First-principles data

* low-density a-InGaZnO4 (ρ = 5.53 g/cm³), O atom (bonded to 2 Ga and 1 Zn; 3.32 Å from the defect) at interstitial H (charge +1; as a hydroxyl; nearest metals Ga at 2.5 Å, In at 2.7 Å, In at 2.7 Å, In at 2.8 Å and Zn at 3.1 Å): HSE06 on r2SCAN geometries (remark: such values missed their lab check; a learned potential made the glass) C_Q(¹⁷O) -5.39 MHz
* amorphous In-Ga-Zn oxide (In:Ga:Zn = 2:1:1), O atom (bonded to 2 In, 1 Ga and 1 Zn; to 1 In, 1 Ga and 1 Zn without the defect; 2.58 Å from the defect) at an O vacancy holding one H (charge -1; as H on metal; the missing O was bonded to 1 In and 2 Ga; nearest metals Ga at 1.9 Å, In at 2.0 Å, Ga at 2.7 Å, Zn at 3.1 Å and Zn at 3.3 Å): r2SCAN (remark: such values missed their lab check; a learned potential made the glass; it may ionize in a larger cell; metals trap two of the electrons, and in HSE06 such forms are almost never as stable as charge +1) C_Q(¹⁷O) 2.43 MHz, η_Q 0.18